Compound, Space group, Functional, Remark, Magnetic moment per atom [μ_B/atom]
filled skutterudite Os4LaSb12, -, AM05, -, 0.0
rubidium iron molybdenum oxide (RbFeMo2O8), #164, HSE06+D3, D3 may have made this false; in its own antiferromagnetic order, 0.0